Calculated properties

With r²SCAN, we obtain for Y₄IrGa₃ [Pmm2, No. 25] a compression modulus of 79 GPa.

Calculations on CsAg₂BiS₃ [P2₁/c, No. 14] with r2SCAN+rVV10 yield a formation energy of the most stable exchange antisite pair of 1.27 eV.

Calculations on ZrAl₄C₄ [P-3m1, No. 164] with HSE yield a calculated band gap of 0.00 eV.

Calculations on Zr₃WN₆ [Ia-3, No. 206] with HSE yield a calculated band gap of 1.86 eV.

With r2SCAN+rVV10, we obtain for a (110)-oriented surface of Ca₂Al₂O₅ (dicalcium aluminate) [Ima2, No. 46] an E_surf of 1.72 J/m^2.

Calculations on LaSb₃O₉ [P2₁/m, No. 11] with r²SCAN yield a magnetic moment per atom of 0.00 Bohr magnetons per atom.

Calculations on the point defect Ge_{S} in realgar (tetraarsenic tetrasulfide) [P2₁/c, No. 14] with the study of a defect (r2SCAN+rVV10, against HSE06's band edges) yield a formation energy of the defect with the Fermi level at mid-gap, under growth conditions that favour it of 1.65 eV.

With r2SCAN+rVV10, we obtain for Ba₂HgI₆ [P2₁/c, No. 14] a compression modulus of 21 GPa.